DFT results

product-complex minimum on the gas-phase potential energy surface for the protolysis Ni(CH2CHCH2)2 + CH3SH → Ni(CH2CHCH2)(CH3S) + CH3CHCH2, singlet spin state by ωB97X-D3(BJ) -> Ni–C distance (bond broken in the reaction) 2.10 Å, MBO of the Ni–C bond that breaks in the reaction 0.93, H–S distance (bond broken in the reaction) 4.06 Å, MBO of the H–S bond that breaks in the reaction 0.00, separation of the nickel and sulfur atoms between which the reaction forms a bond 2.16 Å, MBO of the Ni–S bond that forms in the reaction 0.90